## (001)-oriented natrochalcite-type NaNi2H3S2O10 surface
r²SCAN+U results
surface energy per unit area: 0.37 J m-2

## (114)-oriented MgHgSn2P4 surface [I-4, #82]
r²SCAN+rVV10 results
surface energy per unit area: 0.88 J m-2

## (041)-oriented PdCu5Al2 surface [Pbam, #55]
DFT-r2SCAN results
surface energy per unit area: 1.46 J m-2

## (10-13)-oriented MoN2 surface [P-6m2, #187]
DFT-r2SCAN results
remark: may be polar
surface energy per unit area: 2.40 J m-2

## (001)-oriented Fe2CuGe2 surface [Pnma, #62]
DFT-r2SCAN results
surface energy per unit area: 1.26 J m-2

## (10-10)-oriented TaMo3Ga2C2 surface [P3m1, #156]
DFT-r2SCAN results
surface energy per unit area: 1.82 J m-2

## Y3NiGe2 [Pnma], (001) surface, no spin
DFT-PBEsol results
surface energy per unit area: 1.33 J m-2

## (100)-oriented orthorhombic CaTiO3 surface [Pnma, #62]
r²SCAN+rVV10 results
surface energy per unit area: 1.37 J m-2

## Sr2NiTeO6 [I4/m], (112) surface
r²SCAN+U results
remark: perhaps lowered by a distortion
surface energy per unit area: 1.27 J m-2

## (10-12)-oriented InV2Cl6 surface [P-31m, #162]
DFT-r2SCAN results
surface energy per unit area: 0.16 J m-2

## (001)-oriented Zr2Co2In surface [P4/mbm, #127]
DFT-r2SCAN results
surface energy per unit area: 1.79 J m-2

## (201)-oriented Nd2(CN2)NCl surface [Cmmm, #65]
r²SCAN+rVV10 results
surface energy per unit area: 0.78 J m-2

## MgHgGe2P4 [I-4], (100) surface
DFT-r2SCAN results
surface energy per unit area: 0.83 J m-2

## (001)-oriented MgTaN2 surface [I41/amd, #141]
DFT-r2SCAN results
surface energy per unit area: 1.34 J m-2

## (100)-oriented Ag3CuCl4 surface [Pmn21, #31]
r²SCAN+rVV10 results
surface energy per unit area: 0.22 J m-2

## BeSe [P63/mmc], (21-30) surface
DFT-r2SCAN results
remark: perhaps lowered by a distortion
surface energy per unit area: 0.16 J m-2